Simulation summary

At the r2SCAN shifted to the HSE06 gap with spin–orbit coupling level, RbTl₂Br₃ [Immm] shows a refractive index for 589 nm light polarised parallel to the a-axis of 2.11, a refractive index n along [010] at λ = 589 nm of 2.15 and a refractive index n_c at 589 nm of 2.10.

According to DFT-r2SCAN, LaNiAl₄Ge₂ [R-3m] has an electric field gradient V_zz at La of 1.11 ×10²¹ V/m², a lanthanum electric field gradient (EFG) asymmetry parameter of 0.00, a magnitude of C_Q(La) of 5.52 MHz, a position of the highest-frequency peak in the lanthanum NQR spectrum of 1.18 MHz, an electric field gradient V_zz at Ni of -1.43 ×10²¹ V/m² and a nickel electric field gradient (EFG) asymmetry parameter of 0.00.

At the r2SCAN+rVV10 level, KTl₃U₂S₆ [C2/m] shows an average partial charge on potassium by Bader partitioning of 0.80 e, an average partial charge on thallium by Bader partitioning of 0.60 e, an average partial charge on uranium by Bader partitioning of 2.08 e and an average partial charge on sulfur by Bader partitioning of -1.13 e.

At the DFT-r2SCAN level, NiPdTe₃ [Pm] shows a cell volume per atom of 24 Å3/atom.

At the r2SCAN+rVV10 level, Ca3TeSe2 [P-3m1] shows a shear modulus of 33.5 GPa, a modulus of elasticity of 81.8 GPa, a Poisson's ratio (μ) of 0.22, a crystallographic density D_x of 4.05 g/cm^3, a K of 49.2 GPa and a universal anisotropy index A^U of 0.41.

At the r2SCAN+rVV10 shifted to the HSE06 gap level, C₁₄H₁₂N₄O₄ [P-1] shows a long-wavelength refractive index of 1.84, an optical dielectric constant of 3.39, a refractive index n (λ = 589 nm) of 2.00, a double refraction at long wavelengths of 0.586, a birefringence value (Δn) at λ = 589 nm of 0.882 and a direct absorption onset at α = 1 μm⁻¹ of 2.55 eV.

According to DFT-r2SCAN, iridium-193 Mössbauer spectra of Mg₂NiIrGe₂ [Ibam] has an Ir Mössbauer isomer shift with respect to iridium metal of -0.33 mm/s.

At the r2SCAN+rVV10 level, XeF3 [P21/c] shows a K_0 of 17 GPa.

At the r2SCAN+rVV10 level, TiMo2Se4S2 [P3m1] shows a Drude plasma frequency of 0.66 eV, a Fermi-surface rms average of v_F of 1.27 ×10⁵ m/s, a ρλ of 172 ×10⁻¹⁶ Ω m², an ω_p,min of 0.22 eV, a maximum plasma frequency of 0.79 eV and a ρλ product along the best axis of 118 ×10⁻¹⁶ Ω m².

According to DFT-r2SCAN, BaSr₄O₅ [C2/m] has a K/μ of 1.66, a P-wave velocity V_P of 5.51 km/s, a transverse sound velocity of 3.18 km/s, a v_m of 3.53 km/s, a θ_D of 402 K and a theoretical minimum κ_L of 0.96 W m⁻¹ K⁻¹.

At the DFT-r2SCAN level, La₄MgGa₃ [P4/mmm] shows a reflectance at 450 nm of 62 %, a reflectance at 550 nm of 59 %, a reflectance at 633 nm of 58 % and a reflectance at 650 nm of 58 %.

According to r2SCAN+rVV10, KSrInBr6 [P-31c] has a magnitude of C_Q(Sr) of 18.2 MHz, a position of the highest-frequency peak in the strontium NQR spectrum of 3.03 MHz, an electric field gradient V_zz at In of -0.45 ×10²¹ V/m², an indium electric field gradient (EFG) asymmetry parameter of 0.00, a magnitude of C_Q(In) of 8.32 MHz and a position of the highest-frequency peak in the indium NQR spectrum of 1.39 MHz.

According to r2SCAN shifted to the HSE06 gap, Bi6GaNb3O18 [P1] has a direct absorption onset at α = 1 μm⁻¹ of 4.33 eV, a computed absorption onset relative to the band gap of 0.71 eV, a direct absorption onset at α = 10 μm⁻¹ of 4.79 eV, an α at 589 nm (direct transitions only) of 0.00 per μm and a theoretical maximum power conversion efficiency of a 0.5 μm thick solar cell from direct absorption of 0.0 %.

At the DFT-HSE06 level, Ga₂ZrCl₆ [P2₁/c] shows a computed minimum direct energy gap of 3.43 eV and a computed band gap including spin-orbit coupling of 3.43 eV.

According to DFT-r2SCAN, La₇Zn [Fm-3m] has a g(E_F) of 1.05 per eV per atom.

At the DFT-r2SCAN level, BiCo2GaS6 [P21/m] shows a splitting of the top two valence bands of 0.19 eV.